First-principles data

Formula	Symmetry	Case	Theory	Remark	Formation energy [eV]
Al3P2As	P1	neutral Al interstitial, 24-atom cell, from the pure elements	DFT-PBEsol	doubtful: it includes the strain energy of another functional's geometry	3.29
HfTaCN	R3m	point defect V_N[0], relative to the pure elements, supercell of 28 atoms	MACE-MPA-0 (machine-learned potential)	-	2.70
Mo₂SSe₃	P3m1	point defect Hᵢ[0], relative to the pure elements, supercell of 24 atoms	PBE+D3(BJ)	-	0.94
SrPbGe2O6	P4/mmm	neutral O vacancy (site 1 of 2), 30-atom cell, from the pure elements	SevenNet-l3i5 (machine-learned potential)	-	3.16